Computed values

MnPdPtNi intermetallic (space group Pmmm) by DFT (LDA) => N(EF) 0.985 states/eV per atom, average Fermi velocity 3.030 10⁵ m/s, spin polarisation in the vicinity of the Fermi level -0.86 %, maximum site-projected spin moment 3.508 μ_B
B1 magnesium oxide, uniaxial [111] strain of +1% by PBEsol+D3 => effective mass of electrons 0.33 m0
PbCdSSe (space group P6_3mc), [0001] axis strained by -2.25%, remaining dimensions unchanged by DFT-PBE (remark: doubtful) => mean electronic dielectric constant ε∞ 8.464, orientationally averaged refractive index in the long-wavelength limit 2.909
Ru2PtNi intermetallic (space group P4/mmm) by DFT-PBE => D(E) averaged from about 0.2 eV below to about 0.2 eV above EF 1.646 states/eV per atom, average Fermi velocity 3.025 10⁵ m/s